Computed values

We ran DFT-r2SCAN on Ac2PuO6 [P-3m1, no. 164] and found that its average volume per atom is 15.5 Å3/atom. We ran DFT-r2SCAN on the (111) surface of BaSbO3 [Fm-3m] and found that its ionization potential is 3.93 eV. We ran DFT-r2SCAN on Ho4PtGa12 [Im-3m, no. 229] and found that its ΔH_f is -0.67 eV/atom. When HfNb2C2 [Immm, no. 71] is calculated with DFT-r2SCAN, the theoretical density is 9.28 g/cm³, the energy above the lowest-energy combination of other phases is 45 meV/atom, the cohesive energy E_c is 7.63 eV/atom and the total density of states (TDOS) at E_F is 0.27 per eV per atom. When Zr5BN4 [I4/m] is calculated with DFT-r2SCAN, the average volume per atom is 12.5 Å3/atom. We ran DFT-r2SCAN on SmFe2Al [Pmma, no. 51] (remark: 4f moments left out; the magnetic order is undecided) and found that its site magnetic moment (max.) is 2.51 Bohr magnetons, its saturation magnetization is 0.68 T, its absolute spin polarisation at the Fermi level is 3 % and its energy of the lowest non-ferromagnetic order relative to the ferromagnetic state is 3 meV per magnetic atom. When MnRh4Ge2(01-15) [R-3m, no. 166] is calculated with DFT-r2SCAN, the surface energy γ is 1.74 J/m2. We ran G0W0 with spin-orbit coupling on Sr2YSbO6 [P21/c, no. 14] and found that its calculated E_g is 6.50 eV.